Computed values

compound; system; method; remark; difference in gas-referenced transition-state energy between the covered and clean surfaces (covered − clean) [eV]
the reaction H2O2* → OOH* + H* on Ir(111) precovered with 3.1 acac per nm²; 1.61 nm² cell, acac: acetylacetonate; r²SCAN+rVV10//rev-vdW-DF2; "the same calculation in rev-vdW-DF2 missed its lab check on clean surfaces' barriers; the layer has a lower arrangement that the search missed; the search may have missed a lower arrangement of the layer; it binds differently on the clean surface; the clean surface's cell may differ in width"; 0.08
HCOOH* to HCO* + OH* conversion on an acac-precovered Ru(101̄5) surface (1.8 acac per nm²); 1.69 nm² cell, acac: acetylacetonate; optB88-vdW//rev-vdW-DF2; "the same calculation in rev-vdW-DF2 missed its lab check on clean surfaces' barriers; the clean surface's value is doubtful; the clean surface's cell may differ in width"; -0.15
the reaction Mo((CH3)3CN)2Cl2* → Mo((CH3)3CN)Cl2* + (CH3)3CN* on Mo(110) precovered with 11.4 Si per nm²; 1.75 nm² cell; RPBE//rev-vdW-DF2; "the barrier may be too high, as the path starts above the reactants' lowest state; the surface itself rearranges; the clean surface was searched harder than the layer"; 2.83
SiH₂I₂* scission to SiH₂I* + I* on Si-terminated PtSi (011) (axis convention b < a < c) precovered by 5.1 F nm⁻²; 1.58 nm² cell; RPBE//rev-vdW-DF2; "the barrier may be too high, as the path starts above the reactants' lowest state; the surface itself rearranges; the layer rearranges into a higher form than its reference, and a lower one may exist; it binds differently on the clean surface"; 1.34
the reaction SiH3N(CH3)2* → SiH2N(CH3)2* + H* on Si-terminated tetragonal MoSi2(112) precovered with 4.0 N(CH3)2 per nm²; 1.24 nm² cell; RPBE//rev-vdW-DF2; "the surface itself rearranges; it binds differently on the clean surface"; 2.30
reaction AlH3(N(CH3)3)* → AlH2(N(CH3)3)* + H* on Al-terminated Al3Ta(110) precovered with 7.2 CH3 per nm²; 1.4 nm² cell; optB88-vdW//rev-vdW-DF2; "the same calculation in rev-vdW-DF2 missed its lab check on clean surfaces' barriers; the layer has a lower arrangement that the search missed; only an estimate, as no saddle converged; the clean surface's value is doubtful"; 0.39
reaction Si3H8* + Cl* → SiH3SiH2SiH2* + HCl* on Ni-terminated δ-Ni2Si(100) (axes b < a < c) precovered with 5.7 Cl per nm²; 1.05 nm² cell; r²SCAN+rVV10//rev-vdW-DF2; "the same calculation in rev-vdW-DF2 missed its lab check on clean surfaces' barriers; the barrier may be too high, as the path starts above the reactants' lowest state; the layer rearranges into a higher form than its reference, and a lower one may exist; close to its periodic image, so may depend on the cell's size; the clean surface's value is doubtful"; 2.69
the reaction chd* → cyclo[CH2CHCHCHCHCH]* + H* on Rh(111) precovered with 1.9 (Cp) per nm²; 1.57 nm² cell, chd: 1,3-cyclohexadiene; RPBE//rev-vdW-DF2; "the clean surface's cell may differ in width; the clean surface's value is doubtful"; 0.71
the reaction Ni(Me-amd)2* → Ni(Me-amd)* + Me-amd* on Al/Ni-terminated NiAl(110) precovered with 1.8 CH3CH(CH2)CH3 per nm²; 1.64 nm² cell, Me-amd: N,N'-dimethylacetamidinate; r²SCAN+rVV10//rev-vdW-DF2; "the same calculation in rev-vdW-DF2 missed its lab check on clean surfaces' barriers; it binds differently on the clean surface"; 0.53
SiH₂I₂(ad) → SiHI₂(ad) + H(ad) on RuSi(110) (CsCl prototype, Ru/Si-terminated) with TMM precoverage 2.1 nm⁻²; 0.97 nm² cell, tmm: trimethylenemethane; optB88-vdW//rev-vdW-DF2; "the same calculation in rev-vdW-DF2 missed its lab check on clean surfaces' barriers; the surface itself rearranges; the layer rearranges into a higher form than its reference, and a lower one may exist; the barrier may be too low, as DFT didn't follow the whole path; the clean surface's value is doubtful"; 0.22
reaction AlH(CH3)2* → AlH(CH3)* + CH3* on Al-terminated γ-TiAl(110) precovered with 10.2 CH3 per nm²; 1.37 nm² cell; optB88-vdW//rev-vdW-DF2; "the same calculation in rev-vdW-DF2 missed its lab check on clean surfaces' barriers; the layer has a lower arrangement that the search missed; the surface itself rearranges; the layer rearranges into a higher form than its reference, and a lower one may exist; may include a further rebuilding of the surface; it binds differently on the clean surface; the clean surface's value is doubtful"; 3.68
AlCl₃(ad) → AlCl₂(ad) + Cl(ad) on Al/Rh-terminated RhAl(110) precovered with 15.8 × 10¹⁴ Al atoms/cm²; 1.01 nm² cell; optB88-vdW//rev-vdW-DF2; "the same calculation in rev-vdW-DF2 missed its lab check on clean surfaces' barriers; the surface itself rearranges; the clean surface's value is doubtful"; -0.02
reaction Ni(CH2CHCH2)(Cp)* → Ni(CH2CHCH)(Cp)* + H* on Ni/Si-terminated NiSi(111) precovered with 7.8 Ni per nm²; 1.16 nm² cell; optB88-vdW//rev-vdW-DF2; "the same calculation in rev-vdW-DF2 missed its lab check on clean surfaces' barriers; the barrier may be far too high, as the path may not begin at the reactant's lowest pose; the clean surface was searched harder than the layer; it binds differently on the clean surface"; -2.00
surface reaction SiHCl₃* → SiHCl₂* + Cl* on silicon-terminated tetragonal WSi₂(112) precovered with 9.6 CO/nm²; 1.24 nm² cell; r²SCAN+rVV10//rev-vdW-DF2; "the same calculation in rev-vdW-DF2 missed its lab check on clean surfaces' barriers; the layer has a lower arrangement that the search missed; the surface itself rearranges; counts from the reactant's rearranged layer; the top may be too high, as its layer is in a higher form than the reactant's; the search may have missed a lower arrangement of the layer; may include a further rebuilding of the surface; the layer is metastable; it binds differently on the clean surface"; 0.60
the reaction Ti(CH3)Cl3* + H* → Ti(CH3)Cl2* + HCl* on Al-terminated Al3Ti(110) precovered with 17.1 H per nm²; 1.4 nm² cell; r²SCAN+rVV10//rev-vdW-DF2; "the same calculation in rev-vdW-DF2 missed its lab check on clean surfaces' barriers; the barrier may be too high, as the path starts above the reactants' lowest state; the surface itself rearranges; the layer rearranges into a higher form than its reference, and a lower one may exist; the search may have missed a lower arrangement of the layer; a lower path, on which other bonds change too, may exist; it binds differently on the clean surface"; 1.86
reaction SiH3N(CH3)2* → N(CH3)2* + SiH3* on Si-terminated MnP-type RhSi(011) (axes b < a < c) precovered with 7.6 Cl per nm²; 1.58 nm² cell; r²SCAN+rVV10//rev-vdW-DF2; the same calculation in rev-vdW-DF2 missed its lab check on clean surfaces' barriers; 0.59